DFT results

Calculations on half-Heusler IrMnSb [F-43m] with GGA-PBEsol yield a lattice parameter along the a axis of 6.030 Å, a ρ of 11.18 g/cc, a mean NN distance of 2.611 Å, a distance from manganese to the closest atom in its first coordination shell of 2.611 Å and a longest Mn–neighbour distance in the first coordination sphere of 2.611 Å. Experiment gives it a = 6.164 Å (C1_b half-Heusler, 298 K). With GGA-PBE, we obtain for AlSb a lattice parameter along the a axis of 6.232 Å, a ρ of 4.081 g/cc and a mean NN distance of 2.699 Å. As measured, it has a = 6.14 Å (cubic) and a density of 4.26 g/cm³ (300 K). Calculations on orthorhombic TiTaW6 [Pmmm] (+0.8% biaxial strain in the (001) plane) with r2SCAN meta-GGA yield a lattice parameter along the a axis of 3.208 Å, a unit cell dimension b of 6.401 Å, a lattice parameter c of 6.347 Å, a ρ of 16.97 g/cc, a mean NN distance of 2.756 Å and a distance from tungsten to the closest atom in its first coordination shell of 2.746 Å. With GGA-PBE, we obtain for monoclinic TiSi2O6 [C2] (-2.4% uniaxial strain along [010]) a lattice parameter along the a axis of 9.502 Å, a unit cell dimension b of 4.937 Å, a lattice parameter c of 5.759 Å, a ρ of 2.460 g/cc, a mean NN distance of 1.653 Å and a distance from silicon to the closest atom in its first coordination shell of 1.631 Å. Calculations on rhombohedral AlIn3O6 [R3] (R3 order with 50% unlike pairs) with r2SCAN meta-GGA yield a lattice parameter along the a axis of 5.334 Å, a lattice parameter c of 14.08 Å, a ρ of 6.711 g/cc and a mean NN distance of 1.994 Å. Calculations on monoclinic GeBiSbTe4 [P2/m] (+3% biaxial strain in the (100) plane) with GGA-PBE yield a lattice parameter along the a axis of 7.291 Å, a unit cell dimension b of 4.477 Å, a lattice parameter c of 14.07 Å, a ρ of 6.764 g/cc, a mean NN distance of 2.978 Å and a distance from tellurium to the closest atom in its first coordination shell of 2.919 Å. With GGA-PBEsol, we obtain for Al2PAs [Cm] (at 1.5 GPa) a lattice parameter along the a axis of 13.00 Å, a unit cell dimension b of 3.924 Å, a lattice parameter c of 6.789 Å, a ρ of 3.114 g/cc, a mean NN distance of 2.380 Å and a distance from arsenic to the closest atom in its first coordination shell of 2.431 Å. With GGA-PBE, we obtain for Nb3TiO8 [C2/m] a lattice parameter along the a axis of 9.714 Å, a unit cell dimension b of 5.954 Å, a lattice parameter c of 4.853 Å, a ρ of 5.379 g/cc, a mean NN distance of 2.027 Å and a conventional-cell β of 90.75 degrees. Calculations on monoclinic Ti4MoN5 [C2/m] (-2% biaxial strain in the (001) plane) with GGA-PBEsol yield a lattice parameter along the a axis of 9.726 Å, a unit cell dimension b of 2.908 Å, a lattice parameter c of 7.445 Å, a ρ of 6.485 g/cc, a mean NN distance of 2.063 Å and a distance from titanium to the closest atom in its first coordination shell of 2.042 Å. With GGA-PBEsol, we obtain for monoclinic MnPO2S2 [Pm] (at 8 GPa) a lattice parameter along the a axis of 5.361 Å, a unit cell dimension b of 2.831 Å, a lattice parameter c of 4.790 Å, a ρ of 4.399 g/cc, a mean NN distance of 1.893 Å and an avg. NN distance at the P site (3 neighbors) of 1.729 Å. With PBE+U, we obtain for rhombohedral Li2Mn3BiO8 [R-3m] a lattice parameter along the a axis of 6.042 Å and a lattice parameter c of 15.98 Å. With GGA-PBE, we obtain for tetragonal Mn2GaAlSn2 [P4mm] (spins ferromagnetic) a lattice parameter along the a axis of 4.129 Å, a lattice parameter c of 6.234 Å, a ρ of 6.935 g/cc and a mean NN distance of 2.654 Å.